substitutionally Bi-doped Σ5 (310)[001] symmetric tilt GB in fcc Cu, one Bi per 0.20 nm² of grain boundary, 0 K tensile test along the boundary normal without Poisson contraction, 40-site bicrystal, smallest width 3.6 Å, boundary separation 12 Å, strain referenced to the pristine bicrystal length, tensile positive by DFT (PBEsol) => normal stress at 0% elongation -8.3 GPa, normal stress at 3% elongation -2.3 GPa, normal stress at 6% elongation 2.7 GPa, normal stress at 9% elongation 6.6 GPa, normal stress at 12% elongation 9.6 GPa, normal stress at 15% elongation 11.9 GPa
O at an interstitial site in the Σ9(114)[1-10] symmetric tilt grain boundary of bcc Mo, one O per 0.21 nm² of grain boundary, 0 K tensile test along the boundary normal without Poisson contraction, 36-site bicrystal, smallest width 4.5 Å, boundary separation 14 Å, strain referenced to the pristine bicrystal length, tensile positive by DFT (r2SCAN) => normal stress at 0% elongation -7.0 GPa, normal stress at 3% elongation 4.9 GPa, normal stress at 6% elongation 14.6 GPa, normal stress at 9% elongation 21.8 GPa, normal stress at 9.75% elongation 18.7 GPa, normal stress at 10.5% elongation 19.2 GPa
P at an interstitial site in the Σ9(114)[1-10] symmetric tilt grain boundary of bcc W, one P per 0.21 nm² of grain boundary, 0 K tensile test along the boundary normal without Poisson contraction, 34-site bicrystal, smallest width 4.5 Å, boundary separation 13 Å, strain referenced to the pristine bicrystal length, tensile positive by DFT (r2SCAN) => normal stress at 0% elongation -15.1 GPa, normal stress at 3% elongation -1.1 GPa, normal stress at 6% elongation 10.2 GPa, normal stress at 9% elongation 18.7 GPa, normal stress at 12% elongation 26.0 GPa, normal stress at 13.5% elongation 28.7 GPa